Computed values

bare Mo(110), surface Mo atom (bonded to 10 Mo, and to 2 C and Ru of the adsorbate; level with the adsorbate-free surface's top heavy atom) beside reacted tricarbonyl(2,3-dimethylbutadiene)ruthenium (split into C8H10O2Ru (on Mo) and CO (on Mo)), coverage 0.89 per nm² by r²SCAN+rVV10 (remark: other products may be lower) -> shortest Mo–Mo bond length 2.62 angstrom, maximum Mo–Mo bond length 3.30 angstrom, shortest surface–adsorbate Mo–C distance 2.17 angstrom, maximum Mo–C bond distance to the adsorbate 2.29 angstrom, distance from surface Mo to the bonded Ru atom of the adsorbate 2.53 angstrom